Simulation summary

PBEsol on rescaled r2SCAN geometries run on Ir (space group No. 225), Ti_Ir–O_Ir pair (with O off-center), 108-atom host supercell (remark: the same calculation in r2SCAN missed its lab check on indium's pairs in Cu and Ag; may include binding to the vacancy beside O; the interaction reaches far, so further shells and periodic images may matter) finished: binding energy (most stable structure identified, positive for attraction and negative for repulsion) = 0.794 eV
r2SCAN+rVV10 run on Ru(0001) surface with a monolayer of hydrogen adsorbed at fcc hollow sites, surface Ru atom (bonded to 2 H and 9 Ru, and to O of the adsorbate; level with the adsorbate-free surface's top heavy atom; one of 3 alike) beside intact adsorbed O2, adsorbed at a surface density of 0.99 × 10¹⁴ per cm² (remark: at best metastable, as a reacted form is lower; a bond of the surface opens) finished: minimum Ru–H bond length = 1.87 Å, maximum Ru–H bond length = 1.88 Å, shortest Ru–Ru bond length = 2.56 Å, largest bonded Ru–Ru distance = 2.76 Å, Ru–O(ads) bond length = 2.11 Å